{"compound": "clean Si(001)-(2×1) surface", "system": "reaction Si3H8(g) → Si2H5* + SiH3* (dissociative adsorption; the two halves go to facing atoms of two dimer rows) at whichever two nearby dimer atoms give the lowest path (bare Si and bare Si), slab model with a 2.36 nm² lateral cell", "method": "r2SCAN+rVV10", "remark": "a state with two lone dangling bonds may have a lower, spin-polarized form", "zero-point vibrational energy (ZPVE) correction to the reaction energy of the product relative to the separated reactants [eV]": 0.04}